Computed values

H-covered 3C-SiC(001)(2×1), reaction AlCH3(g) + H* → AlH(CH3)* (insertion in a surface bond) at a surface Si atom, 1.52 nm² supercell
functional: transition-state theory on ωB97M-V//r2SCAN+rVV10
remark: not checked against measurements
log₁₀ of the rate of crossing the barrier from the gas, per free site, in s⁻¹, at p = 1 Torr and T = 1100 °C: -0.1
log₁₀ of the rate of crossing the barrier from the gas, per free site, in s⁻¹, at p = 1 Torr and T = 1350 °C: 0.4
log₁₀ of the rate of crossing the barrier from the gas, per free site, in s⁻¹, at p = 1 Torr and T = 1600 °C: 0.8